Calculated properties

Within DFT-LDA, Cu3VSe4 (P-43m) is found to have a calculated widest gap near the Fermi level of 0.782 eV and a calculated gap between filled and empty levels of 0.782 eV.